Computed values

[PBEsol] Cd₄Sn₂SeTe₅ [P3m1, trigonal]: bulk modulus = 55 GPa
[LDA] ordered W₀.₅Mo₀.₅Pt [P4/mmm, tetragonal], at the lattice parameters of WMoRh₂: density of states within about 0.2 eV of the Fermi level = 0.961 states/eV per atom
[r2SCAN+D4] Hg₂Mg₂Se₃Te [P3m1, trigonal]: volume = 29.3 Å³/atom
[HSE06] NbPdAl intermetallic [I4mm, tetragonal]: density of states within about 0.2 eV of the Fermi level = 0.289 states/eV per atom, mean Fermi velocity = 5.698 10⁵ m/s
[HSE06] CaMgPd₆ intermetallic [P4/mmm, tetragonal] (remark: doubtful: it includes the strain energy of another functional's geometry): formation energy = -0.61 eV/atom
[HSE06] silver aluminium selenide [P4̄m2, tetragonal]: lattice constant a = 3.946 Å, lattice constant c = 6.352 Å, density = 4.916 g/cm³, mean distance to the nearest neighbour = 2.476 Å [lab value: AgAlSe2 (chalcopyrite, I-42d): density = 5.07 g/cm³ (X-ray)]
[DD-r2SCANH] MgF2 [Pa-3], at 4 GPa: theoretical smallest direct gap = 13.54 eV [lab value: MgF2 (P42/mnm) at ambient pressure: band gap = 12.0 eV]
[r2SCAN] PbGe2F6 [C2/m]: formation energy = -2.32 eV/atom